Calculated properties

At the HSE level, cubic ZrV2O7 (space group Pa-3, cubic) shows a formation energy from the elements of -2.80 eV per atom. At the r2SCAN+rVV10 level, In26AlP27 (space group F-43m, cubic) shows a net magnetization of 0.00 μ_B/atom. According to r²SCAN, pyrochlore Y2Ti2O7 has a net magnetization of 0.00 μ_B/atom. At the r²SCAN level, ordered Sr0.5Ca0.5Zn (space group Pmc21, orthorhombic) shows a formation energy from the elements of -0.22 eV per atom. According to GGA-PBEsol, ScHf3S6 (space group C2/m, monoclinic) has a formation energy from the elements of -1.74 eV per atom. At the r²SCAN level, Nd5AgTe4 (space group I4/m, tetragonal) shows a shear modulus G of 29 GPa and a tensile modulus of 75 GPa. According to r²SCAN, Zr7Pt10 (space group Cmce, orthorhombic) has a net magnetization of 0.00 μ_B/atom. At the r²SCAN level, Zr2Ni2Ag (310) (space group P4/mbm, tetragonal) (NM calculation) shows a work function Φ of 4.06 eV. At the r²SCAN level, Sr5Nb8O24 (space group Pm-3m, cubic) shows a calculated VBM–CBM gap of 0.00 eV. According to HSE, ZnAlSbTe (space group Pmm2, orthorhombic) has a calculated smallest direct gap of 1.52 eV and a bandgap calculated with spin–orbit coupling (SOC) of 1.17 eV. According to r2SCAN+rVV10, Sb2AsSe2 (space group C2/m) has a formation energy from the elements of -0.20 eV per atom. At the r²SCAN level, interstitial Mg in YZr3N4 (space group Pm-3m) shows an effective volume of one added magnesium atom of 18.3 Å³ and a change in total magnetic moment of the cell on adding one Mg atom of 0.00 μ_B.